Calculated properties

C₇H₆CdN₄S₂ (P2₁/c, No. 14) by r2SCAN+rVV10 => electron effective mass perpendicular to the bc plane 5.8 m0, electron effective mass along the c axis 19 m0
yttrium plutonium oxide (YPuO₅) (C2/c, No. 15) by r2SCAN => effective mass of electrons at an angle of 3° to the crystallographic c axis 2.2 m0, electron mass parallel to the b-axis 3.0 m0, CB effective mass me* at 3° from the a* direction 9.5 m0
strontium gadolinium gold selenide (SrGdAuSe₃) (Cmcm, No. 63) by r2SCAN+rVV10 => electron effective mass along a 0.36 m0, electron mass parallel to the b-axis 1.0 m0, electron effective mass along the c axis 3.8 m0
lithium molybdenum oxide (Li₄MoO₅) (P-1, No. 2) by r2SCAN => conduction-band effective mass at 10° from [111] 2.4 m0, electron effective mass at 14° from the a axis 3.9 m0, effective mass of electrons at an angle of 18° to the crystallographic b axis 6.2 m0
gold indium iodide (AuInI₄) (I-4, No. 82) by r2SCAN+rVV10 => electron effective mass in the ab plane 0.35 m0, electron effective mass along the c axis 0.52 m0
magnesium vanadium oxide (MgV₄O₁₀) (P-1, No. 2) by r2SCAN+U => effective mass of electrons at an angle of 34° to the crystallographic b axis 1.9 m0, electron effective mass at 16° from the a axis 2.7 m0, effective electron mass at 30° to the ab-plane normal 7.1 m0
CaWON₂ (P1, No. 1) by r2SCAN => electron effective mass at 13° from the a axis 0.41 m0, conduction-band effective mass at 15° from [10−1] 0.64 m0, me* at 15° from the (010) plane normal 6.7 m0
KFeCl₂F (P4/mmm, No. 123) by r2SCAN+U => electron effective mass in the ab plane 0.87 m0, electron effective mass along the c axis 1.6 m0
SrTcTeO₆ (P312, No. 149) by r2SCAN => electron effective mass in the ab plane 2.0 m0, electron effective mass along the c axis 16 m0
S₅I₂O₁₈ (C2/c, No. 15) by r2SCAN+rVV10 => electron effective mass along the c axis 0.99 m0, electron mass parallel to the b-axis 5.1 m0, electron effective mass perpendicular to the bc plane 7.5 m0
LiGd(CN₂)₂ (P2₁/m, No. 11) by r2SCAN => electron mass parallel to the b-axis 13 m0, effective electron mass at 11° to the ab-plane normal 33 m0
cesium yttrium neptunium selenide (Cs₂Y₂NpSe₆) (C2/m, No. 12) by r2SCAN+rVV10 => electron effective mass along a 3.7 m0, electron mass parallel to the b-axis 5.0 m0
Fr₂UO₂S₂ (C2/m, No. 12) by r2SCAN+rVV10 => electron mass parallel to the b-axis 3.4 m0
rubidium copper mercury chloride (Rb₂Cu₂HgCl₆) (C2/m, No. 12) by r2SCAN+rVV10 => electron mass parallel to the b-axis 0.30 m0, effective electron mass at 2° to the ab-plane normal 0.42 m0, electron effective mass at 2° from the a axis 1.0 m0
scandium vanadium oxide (Sc₂V₄O₉) (P2/c, No. 13) by r2SCAN+U => effective mass of electrons at an angle of 15° to the crystallographic c axis 18 m0, CB effective mass me* at 15° from the a* direction 24 m0
Y2GeTe4 (C2/m) by r2SCAN+rVV10 => electron effective mass perpendicular to the bc plane 0.30 m0, electron mass parallel to the b-axis 0.37 m0, electron effective mass along the c axis 0.51 m0
yttrium copper fluoride (YCuF₅) (C2/c, No. 15) by r2SCAN => CB effective mass me* at 14° from the a* direction 18 m0, effective mass of electrons at an angle of 14° to the crystallographic c axis 22 m0
rubidium manganese hydride (Rb₃MnH₈) (P6₃mc, No. 186) by r2SCAN => electron effective mass in the ab plane 14 m0, electron effective mass along the c axis 21 m0
CsTl(SH)₂ (I4/m, No. 87) by r2SCAN+rVV10 => electron effective mass in the ab plane 0.36 m0, electron effective mass along the c axis 0.29 m0
CsRb2Cu3As2 (R-3m) by r2SCAN+rVV10 => electron effective mass in the ab plane 0.40 m0, electron effective mass along the c axis 0.43 m0
lanthanum tungsten oxide (La₂WO₆) (P2/c, No. 13) by r2SCAN => conduction-band effective mass at 8° from [10−1] 3.4 m0, electron mass parallel to the b-axis 4.2 m0, CB effective mass me* at 21° from the a* direction 11 m0
yttrium iron oxide (YFe₂O₄) (P-1, No. 2) by r2SCAN+U => conduction-band effective mass at 9° from [011] 34 m0
rubidium potassium cadmium bromide (Rb₃K₃CdBr₈) (R-3m, No. 166) by r2SCAN+rVV10 => electron effective mass in the ab plane 0.52 m0, electron effective mass along the c axis 0.53 m0
Na4Li2SnO5 (I4mm) by r2SCAN => electron effective mass in the ab plane 0.44 m0, electron effective mass along the c axis 0.47 m0
Li₄Ca₃Si₂N₆ (C2/m, No. 12) by r2SCAN => electron mass parallel to the b-axis 0.34 m0, effective electron mass at 6° to the ab-plane normal 1.2 m0, electron effective mass at 6° from the a axis 3.1 m0
Sr₂AlHO₃ (I4mm, No. 107) by r2SCAN => electron effective mass in the ab plane 1.0 m0, electron effective mass along the c axis 46 m0
rubidium thallium iodide (RbTl₃I₄) (Cmmm, No. 65) by r2SCAN+rVV10 => electron effective mass along a 0.26 m0, electron effective mass along the c axis 0.28 m0, electron mass parallel to the b-axis 0.84 m0
Rb2CuAuS2 (C2/m) by r2SCAN+rVV10 => effective mass of electrons at an angle of 5° to the crystallographic c axis 0.15 m0, electron mass parallel to the b-axis 1.1 m0, CB effective mass me* at 5° from the a* direction 1.8 m0
Zn2P2Se6 (R-3) by r2SCAN+rVV10 => electron effective mass in the ab plane 0.15 m0, electron effective mass along the c axis 0.73 m0
Na₂AgBr₂Cl (I4/mmm, No. 139) by r2SCAN+rVV10 => electron effective mass in the ab plane 0.37 m0, electron effective mass along the c axis 0.33 m0
Ba2Si (Pnma) by r2SCAN => electron mass parallel to the b-axis 0.21 m0, electron effective mass along a 0.31 m0, electron effective mass along the c axis 0.72 m0
C₁₄H₂₈CoN₂O₁₂ (P-1, No. 2) by r2SCAN+U+rVV10 => conduction-band effective mass at 5° from [01−1] 3.8 m0, conduction-band effective mass at 11° from [011] 27 m0, CB effective mass me* at 6° from the a* direction 41 m0